DFT results

## MgAl2O4 (space group R3m)
HSE06 results
theoretical E_gap: 6.69 eV